Computed values

* Np₂Pt₂In (P4/mbm), (100) face, 3.8 Å thin film: PBEsol (remark: not the ground state) surface energy σ 1.6 J/m²
* Rb₂TaF₂Br₄ (C2/m), (110) face, 17.8 Å thin film: PET-MAD-S 1.6 (machine-learned potential) surface energy σ 0.1 J/m²
* tungsten dinitride (P6₄22), (11-20) face, 9.7 Å thin film: HSE06 E_vac − E_F 5.4 eV
* copper molybdate-III: optB88-vdW (remark: not the ground state) net magnetization 0.0 Bohr magnetons per atom
* Ti₂Se₃ (R-3c), (10-11) face, 10.3 Å thin film: HSEsol theoretical electronic band gap 0.4 eV
* Ba₃Cu₄P₄ (P-3m1), B on the P site (3-fold site), 1 of 12 replaced: HSE06 electronic DOS in a window of about ±0.4 eV centered on the Fermi energy 0.409 states/eV per atom
* Ca2ZnGa6 (C2/m), (110) surface, 5.0 Å film: WC E_vac − E_F 2.4 eV
* Sr₂Cu₂ZnO₂Se₂ (I4/mmm), (100) face, 4.0 Å thin film: LDA electron affinity χ 2.9 eV